O vacancy in the vicinity of the a-InGaZnO4/a-Al2O3 interface (d = 1.4 Å from interface 2 into a-Al2O3, local coordination 3 × Al) was studied in HISS (remark: one site in one model; a metastable level in HSE06; the same calculation in HSE06 missed its lab check), where its ε(+1/0) − E_VBM, a-InGaZnO4 equals 3.30 eV.
Within r2SCAN ΔSCF on r2SCAN+rVV10 geometries, a surface Si atom (bonded to 4 Ni and Si, and to Cl of the adsorbate; 0.1 Å above the adsorbate-free surface's top heavy atom; one of 2 alike) beside reacted Cl2 (split into 2 × Cl (on Si)) on clean NiSi(010) (Pnma setting, b the shortest axis) (adsorbate coverage of 0.89 per nm²) (remark: its lab check passed, but had no case like this; the thin slab distorts; the surface is metastable, as it has a lower form; other products may be lower) is found to have a Si 2p3/2 BE (vs. EF, one-point calibration to experiment) of 99.84 eV, a Si 2p3/2 core-level shift with respect to the substrate line of 0.27 eV, an initial-state Si 2p3/2 chemical shift referenced to the substrate signal of 0.18 eV and a ΔBE_final(Si 2p3/2) vs. substrate peak of 0.09 eV.
Within HSE06 ΔSCF on r2SCAN+rVV10 geometries, a C atom (bonded to 3 H and O) of gaseous methoxo(methyl)bis(methylcyclopentadienyl)zirconium (Zr(MeCp)2Me(OMe)) (isolated gas-phase molecule) (remark: its lab check passed, but lacked some of these elements) is found to have a C 1s CEBE (vs. vacuum, calibrated to one measured line) of 291.68 eV and a C 1s binding energy shift relative to C bonded to 4 H in gas-phase CH4 of 0.84 eV.
a single gas-phase pair of neutral Ne and Cd atoms (collision: head-on, energy: CM frame, electronic state: lowest found) was studied in scalar-relativistic r2SCAN (remark: not checked against measurements), where its minimum interatomic separation R_min in a collision at 1 eV equals 2.101 Å, its minimum interatomic separation R_min in a collision at 3 eV equals 1.793 Å, its minimum interatomic separation R_min in a collision at 10 eV equals 1.491 Å, its minimum interatomic separation R_min in a collision at 30 eV equals 1.239 Å, its minimum interatomic separation R_min in a collision at 100 eV equals 0.963 Å and its minimum interatomic separation R_min in a collision at 300 eV equals 0.714 Å.
Within rev-vdW-DF2, CH2NH* -> CHNH* + H* on RhSi(011) with the MnP structure, Si-terminated, in the b < a < c setting is found to have a r(C···H) of the scissile bond in the transition structure of 1.51 Å, a modulus of the imaginary harmonic frequency of the transition structure on a rigid slab of 937 cm^-1, a Bader charge on the adsorbate in the transition state (net) of -1.03 e and a ZPE(TS) − ZPE(reactant state) of -0.15 eV.
C on Al's site in YAl3N4 [Cm] (an ordered alloy, on the 2a site with 4 N neighbours at a mean 1.96 Å) was studied in r2SCAN with HSE06 band edges (remark: the host's gap may be too narrow; this method missed its lab check), where its transition level ε(+/−) measured from the VBM equals 2.59 eV and its transition level ε(+/−) measured down from the CBM equals 1.12 eV.
Within G₀W₀@r2SCAN + r2SCAN relaxation energies, interstitial Al in HfSiO4 [I41/amd] (remark: a lower state may be missing; the guest may have taken a host atom's site; the host's gap may be too narrow; the carriers probably lie mostly on the host's atoms; not converged with the cell's size; not checked against measurements) is found to have a transition level ε(+/−) measured from the VBM of 6.16 eV.
the electron-impact fragmentation of MgI(OH) gas into the positive ion MgI⁺ and the negative ion OH⁻ was studied in PBE0-D3(BJ)//ωB97X-D3(BJ) (remark: not checked against measurements), where its thermochemical threshold Eth(0 K) equals 10.28 eV.
Within HISS, interstitial Re in diamond cubic Si [Fd-3m] (net spin 1 μB at charge 0 and 2 μB at charge -1) (remark: the spin is unsure) is found to have an offset ΔQ of the potential energy curve minima for charge states 0 and -1 of 0.45 amu^½ Å and a max. atomic displacement, 0/-1 of 0.02 Å.
Within rev-vdW-DF2, Al(CH3)Cl2* → Al(CH3)Cl* + Cl* on Mo(111) (remark: this method puts whole depositions too far uphill) is found to have an energy change of the surface reaction, each species adsorbed on its own of -0.13 eV.
Within scalar-relativistic LDA, a single gas-phase pair of neutral Sc and W atoms (collision: head-on, energy: CM frame, electronic state: lowest found) (remark: not checked against measurements; lacks spin-orbit coupling, which matters here) is found to have a minimum interatomic separation R_min in a collision at 1 eV of 1.620 Å, a minimum interatomic separation R_min in a collision at 3 eV of 1.566 Å, a minimum interatomic separation R_min in a collision at 10 eV of 1.446 Å, a minimum interatomic separation R_min in a collision at 30 eV of 1.280 Å and a minimum interatomic separation R_min in a collision at 100 eV of 1.050 Å.
Within HSE06, tetragonal P42/nmc HfO2 with Ni substituting 6.25% of the cation sites and charge-compensating vacancies on 3.12% of the O sites (zero stress, one Hf30Ni2O62 special quasirandom structure (SQS)) (remark: not checked against measurements; the tetragonal cell is distorted, and is tetragonal only on average) is found to have an average high-frequency dielectric constant ε∞ of 4.38.
the gas-phase reaction Al(iBu)3 → AlH(iBu)2 + Me2C=CH2 was studied in PBE0-D3(BJ) (remark: the same calculation in ωB97M-V missed its lab check; the saddle lies below the separated products), where its HTS − H_reactants at 298 K, single step equals 99.1 kJ mol⁻¹ and its ΔS‡ (298 K, 1 bar), one step equals 1 J/(mol K).
An O atom (bonded to 1 In, 1 Ga and 2 Zn; 2.61 Å from the defect) at an O vacancy holding two H (charge +2; as one H on metal and a hydroxyl; the missing O was bonded to 1 Ga and 3 Zn; nearest metals Ga at 1.8 Å, Zn at 2.1 Å, Zn at 2.3 Å, Zn at 2.8 Å and Zn at 3.3 Å) in a-InGaZnO (In:Ga:Zn = 1:3:6) was studied in HSE06 on r2SCAN geometries (remark: such values missed their lab check; a learned potential made the glass; the structure isn't a minimum in HSE06; the sign means little, as η is near 1), where its ¹⁷O QCC (C_Q) equals -2.93 MHz.
Within r2SCAN ΔSCF, a Ga atom (with a share of the trapped electrons; neighbours O at 1.88, 1.90 and 1.91 Å; nearest metal Ga at 2.44 Å; 1.65 Å from the defect) at an O vacancy (charge 0; the missing O was bonded to 3 Ga; nearest metals Ga at 1.5 Å, Ga at 1.6 Å, Ga at 2.2 Å, Ga at 3.4 Å and Ga at 3.7 Å) in amorphous Ga-Zn oxide (Ga:Zn = 5:1) (remark: not checked against measurements; a learned potential made the glass) is found to have a Ga 2p core-level shift (CLS) from the mean Ga binding energy in the pristine film of -0.27 eV.
Within r2SCAN, an O atom (bonded to 1 In, 1 Ga and 1 Zn; to 1 In, 2 Ga and 1 Zn without the defect; 2.70 Å from the defect) at interstitial H (charge -1; as H on metal; nearest metals Ga at 1.6 Å, Zn at 1.7 Å, In at 2.9 Å, Zn at 3.0 Å and Zn at 3.5 Å) in amorphous form of InGaZnO4 (remark: not checked against measurements; a learned potential made the glass; usually not the lowest form at this charge; includes a lasting rearrangement of the glass; without the cell's charged background, about 0.2 eV higher per unit of positive charge; with the core hole its sign may differ) is found to have an O 1s binding energy shift without final-state effects, relative to the O average in the defect-free film of 0.02 eV and an initial-state ΔBE(O 1s) vs. the same atom without the defect of -0.38 eV.